First-principles data

## ZnCuZr₂ [P4/mmm], same cell size and shape as Zr₂AuZn
HSE06 results
lowest optical phonon at the zone centre (negative if imaginary): 93.03 cm⁻¹

## rutile GeO2 [P42/mnm], -1% biaxial strain in the (110) plane
PBE0 results
calculated band gap: 4.70 eV
experimental value: unstrained GeO2 (rutile, P42/mnm): band gap = 4.68 eV